Simulation summary

1. (100) Cs2RhF4Cl2 surface (space group I4/mmm, tetragonal), 3.5 Å film: r2SCAN+D3(BJ)-ATM net magnetic moment μ 0.11 μB per atom
2. Fe4CoPdNi2 (space group I4mm), (100) surface, 9.0 Å film: DFT-LDA net magnetic moment μ 1.77 μB per atom
3. NpCuPO (space group P4/nmm): r²SCAN net magnetic moment μ 0.78 μB per atom
4. (010) Mn2Al3Si2 surface (space group Cm, monoclinic), 7.5 Å film: r²SCAN (remark: doubtful) net magnetic moment μ 0.20 μB per atom
5. (010) double perovskite Sr2CeIrO6 surface, 8.8 Å film: HSE net magnetic moment μ 0.10 μB per atom
6. AgSnCrSe3 (space group Cmcm), (010) surface, 14.4 Å film: vdW-DF2 net magnetic moment μ 0.50 μB per atom
7. NaFeGe2O6 pyroxene: r2SCAN+rVV10 (remark: not the ground state) net magnetic moment μ 0.50 μB per atom
8. (110) Ir4CoAl5 surface (space group P4/mmm, tetragonal), 8.4 Å film: GGA-PBEsol net magnetic moment μ 0.01 μB per atom
9. Fe2Co5Ni2Pd3 (space group C2/m, monoclinic): GGA-PBEsol net magnetic moment μ 1.37 μB per atom
10. CuAuO2 (space group P63/mmc), (10-10) surface, 10.3 Å film: r2SCAN+D4 net magnetic moment μ 0.01 μB per atom
11. Ti4Ir2Co (space group R-3m), (0001) surface, 13.8 Å film: BEEF-vdW net magnetic moment μ 0.15 μB per atom
12. MoZr3O8 (space group C222, orthorhombic): r²SCAN net magnetic moment μ 0.17 μB per atom
13. (110) MgCe surface (space group Pm-3m, cubic), 8.0 Å film: PBEsol+SOC (remark: doubtful) net magnetic moment μ 0.52 μB per atom
14. Co2Ge (dicobalt germanide), (100) slab, about 7 Å thick, with Pt for the outermost Co: r²SCAN net magnetic moment μ 0.81 μB per atom
15. Mg2NiBr6 (space group C2/m): DFT-LDA net magnetic moment μ 0.22 μB per atom
16. (001) Fe2Ge surface (space group I4/mmm, tetragonal), 11.6 Å film: HSE net magnetic moment μ 1.92 μB per atom
17. FeCo3Pt (space group P21/m), (010) surface, 7.2 Å film: r²SCAN net magnetic moment μ 1.84 μB per atom
18. Li2NiO2, (0001) slab, about 10 Å thick: PBEsol+SOC net magnetic moment μ 0.40 μB per atom
19. Fe2TlSe2 (space group I4/mmm, tetragonal): GGA-PBEsol net magnetic moment μ 1.10 μB per atom
20. (100) TbNiSb2 surface (space group P4/nmm, tetragonal), 4.3 Å film: PBEsol+SOC net magnetic moment μ 1.45 μB per atom
21. (001) NiCr2S4 surface (space group C2/m, monoclinic), 10.3 Å film: r²SCAN (remark: doubtful) net magnetic moment μ 0.57 μB per atom
22. (311) L12 Ni3Fe surface, 5.3 Å film: r²SCAN net magnetic moment μ 1.36 μB per atom
23. Co2PtNi2, (001) slab, about 8 Å thick ({110} on the underlying tetragonal axes): HISS (remark: doubtful: the run may have ended in a false, metastable or unconverged electronic or spin state) net magnetic moment μ 1.25 μB per atom
24. TiAlBrCl5 (space group P1): GGA-PBEsol net magnetic moment μ 0.12 μB per atom